With a learned potential, quasi-harmonic to first order, on a structure that the potential relaxed and DFT didn't, we obtain for calcite-type aluminum orthoborate an α_L (directional avg., 300 K, ML potential) of 5.1 ppm/°C, an average coefficient of linear thermal expansion between 300 and 1000 K from a machine-learned interatomic potential of 7.0 ppm/°C, a MLIP-predicted mode-averaged Gruneisen parameter at room temperature of 1.16, a (∂P/∂T)_V at room temperature from a machine-learned interatomic potential of 3.36 MPa/K, an axial thermal expansivity along a at room temperature using a machine-learned force field of 3.2 ppm/°C and a linear thermal expansion coefficient along the b axis at room temperature from a machine-learned potential of 3.2 ppm/°C. With a learned potential, quasi-harmonic to first order, on a structure that the potential relaxed and DFT didn't, we obtain for CrB-type yttrium monosilicide an α_L (directional avg., 300 K, ML potential) of 9.0 ppm/°C, an average coefficient of linear thermal expansion between 300 and 1000 K from a machine-learned interatomic potential of 9.7 ppm/°C, a MLIP-predicted mode-averaged Gruneisen parameter at room temperature of 1.48, a (∂P/∂T)_V at room temperature from a machine-learned interatomic potential of 2.61 MPa/K, an axial thermal expansivity along a at room temperature using a machine-learned force field of 6.2 ppm/°C and a linear thermal expansion coefficient along the b axis at room temperature from a machine-learned potential of 10.0 ppm/°C. In the lab, Ti2S (η) shows a linear thermal expansion coefficient of 10.5 10⁻⁶/K (293 K). With a learned potential, quasi-harmonic to first order, on a structure that the potential relaxed and DFT didn't, we obtain for orthorhombic Ti₂S (Pnnm, orthorhombic) an α_L (directional avg., 300 K, ML potential) of 9.2 ppm/°C, an average coefficient of linear thermal expansion between 300 and 1000 K from a machine-learned interatomic potential of 10.2 ppm/°C, a MLIP-predicted mode-averaged Gruneisen parameter at room temperature of 1.67, a (∂P/∂T)_V at room temperature from a machine-learned interatomic potential of 4.11 MPa/K, an axial thermal expansivity along a at room temperature using a machine-learned force field of 7.9 ppm/°C and a linear thermal expansion coefficient along the b axis at room temperature from a machine-learned potential of 10.3 ppm/°C.